With r²SCAN+rVV10 shifted to the HSE06 gap, we obtain for triclinic C$_{19}$H$_{17}$NS (space group P$\bar{1}$) a refractive index at long wavelengths of 1.81, an electronic permittivity of 3.27, a refractive index at 589 nm of 1.85, a birefringence at long wavelengths of 0.133, a birefringence at 589 nm of 0.149 and a Abbe number of 25.